Within RPBE//rev-vdW-DF2, the reaction Ir(EtCp)(chd)* → Ir(cyclo[CH2CHCHCHCHCH])(EtCp)* + H* on Ir(211) precovered with 7.7 CO per nm² (1.82 nm² cell, chd: 1,3-cyclohexadiene) is found to have a transition-state level on the energy profile, with the gas-phase reactant as zero of 3.40 eV.
the reaction Cu(dmap)2* → Cu(CH3N(CH3)CH2C(CH3)O)(dmap)* + H* on Al-terminated θ-CuAl2(001) precovered with 16.4 H per nm² (1.83 nm² cell, dmap: 1-dimethylamino-2-propoxide) was studied in RPBE//rev-vdW-DF2 (remark: the saddle has no imaginary mode on a rigid slab; the surface itself rearranges; the layer rearranges into a higher form than its reference, and a lower one may exist; may include a further rebuilding of the surface), where its transition-state level on the energy profile, with the gas-phase reactant as zero equals 1.43 eV.
Within optB88-vdW//rev-vdW-DF2, the reaction SiH3CH3* → CH3* + SiH3* on Co/Si-terminated CoSi(100) precovered with 20.5 Co per nm² (1.17 nm² cell) (remark: the same calculation in rev-vdW-DF2 missed its lab check on clean surfaces' barriers; the path may rise further; only an estimate, as no saddle converged; further bonds break past the saddle) is found to have a transition-state level on the energy profile, with the gas-phase reactant as zero of -1.42 eV.
Within optB88-vdW//rev-vdW-DF2, Ni(CH2CHCH2)2* → Ni(CH2CHCH2)* + CH2CHCH2* on the (111) face of NiSi, Ni/Si-terminated, with 5.2 I nm⁻² preadsorbed (slab area 1.16 × 10⁻¹⁴ cm² per cell) (remark: the same calculation in rev-vdW-DF2 missed its lab check on clean surfaces' barriers; the saddle has no imaginary mode on a rigid slab; the surface itself rearranges) is found to have a transition-state level on the energy profile, with the gas-phase reactant as zero of -0.65 eV and a coverage-induced shift of the transition-state energy from its clean-surface value, both relative to the gas phase of 1.93 eV.